Calculated properties

Crystal; Symmetry; Case; Method; Remark; Result
intermetallic Ta3In3Al2; P-62m; -; vdW-DF3-opt2; -; density of states N(E) averaged over approximately EF ± 0.2 eV 0.531 states/eV per atom
Sr2Ag2AsPO8; Amm2; -; DFT-PBEsol; without LO-TO splitting; highest Γ-point phonon frequency 984 1/cm
intermetallic VWAuPt; Pmmm; lattice fixed to that of VWRhPt; hybrid DFT (HSE06); -; "density of states N(E) averaged over approximately EF ± 0.2 eV 0.706 states/eV per atom; average Fermi velocity 3.917 10⁵ m/s"
Hf4InC2Se; P-6m2; -; PET-OMAD-S (machine-learned potential); -; atomic volume 16.4 Å³/atom
La6Al2CO; Fm-3m; -; DFT (r2SCAN); -; "density 5.641 g cm⁻³; average nearest-neighbor distance ⟨dNN⟩ 2.769 angstrom; unit-cell parameter a 10.25 angstrom; mean nearest-neighbour (NN) distance of carbon for a coordination number of 6 2.552 angstrom; mean nearest-neighbour (NN) distance of oxygen for a coordination number of 6 2.574 angstrom"
VMoPt4; Pmmm; -; HISS; -; calculated electronic band gap 0.00 eV
DyCu3Ga2; P6/mmm; -; LDA+U; doubtful: the cells may be in different spin or electronic states, so their differences needn't come from the stated change; "density of states N(E) averaged over approximately EF ± 0.2 eV 0.822 states/eV per atom; spin polarisation near the Fermi level -45.46 %; largest atomic spin magnetic moment 4.242 μ_B"
BaLuO6Br; P312; -; r²SCAN+D4; -; atomic volume 15.5 Å³/atom
intermetallic FeSn2; Fmmm; -; v2-sregTM; -; magnetic moment per atom 0.00 μB per atom
barium scandium gold oxide (Ba2ScAuO6); Fm-3m; -; DFT (LDA); -; calculated smallest valence-to-conduction band gap at the same k-point 1.296 eV
Ge3Ga3Sb3SeS2; P31m; +2% axial strain along [11-20] at fixed cross-section; r²SCAN+D3(BJ); -; "average nearest-neighbor distance ⟨dNN⟩ 2.471 angstrom; minimum distance from Sb to its nearest neighbors 2.601 angstrom; d_max from Sb to its first coordination shell 2.616 angstrom"
Sr4ZnCdP2As2; Pm; -; DFT (r2SCAN); -; calculated electronic band gap 0.77 eV